First-principles data

Formula & Case & Method & Remark & Lowest principal elastic dipole moment at charge -1 and EF = Ev (positive sign: defect expands the lattice) [eV] & Intermediate principal component of the defect elastic dipole in charge state -1, Fermi energy at the valence-band maximum, positive for a defect that expands the host [eV] & P_max(q = -1, EF = E_VBM), largest eigenvalue of the elastic dipole tensor (positive = expansion) [eV] \\
\hline
Si & substitutional Bi neighboring a lattice vacancy (Bi_{Si}–V_{Si}), charge-state-specific ground-state geometry & r2SCAN & the spin is unsure & -0.9 & -0.6 & -0.6 \\
baddeleyite (O₂Zr) & Mg at the Zr position neighboring Nb at the Zr position (Mg_{Zr}–Nb_{Zr}), charge-state-specific ground-state geometry & HSE06 & not checked against measurements & -8.5 & -5.8 & -3.2 \\